DFT results

Task: estimate the RPBE result for a periodically ordered alloy containing 1 Se_Ge per 16 Ge lattice sites in Ge in Fd-3m (charge-neutral Ge15Se cell with F-43m symmetry).
Answer: lattice constant a_avg expressed for the parent unit cell 5.887 Å